First-principles data

| formula | symmetry | case | theory | remark | Einstein frequency along the stiffest axis (all other atoms fixed) [cm^-1] | Einstein-oscillator wavenumber ν̃_E for one atom vibrating along its second-stiffest axis in an otherwise rigid lattice [cm^-1] | lowest vibrational wavenumber from the single-atom partial Hessian (all other atoms frozen) [cm^-1] |
|---|---|---|---|---|---|---|---|
| zinc-blende gallium(III) phosphide | No. 216 | Si_Ga-Si_Ga, charge +1, C2v symmetry, atom: one of the defect's two Si, with 4 P as neighbours | DFT (r2SCAN) | a nearby empty level may soften the modes too much | 358 | 350 | 302 |